compound & symmetry & functional & average high-frequency dielectric constant ε$_∞$ \\
\hline
AlCu$_2$InTe$_4$ & I$\bar{4}$2m & r²SCAN+rVV10 and r²SCAN & 9.93 \\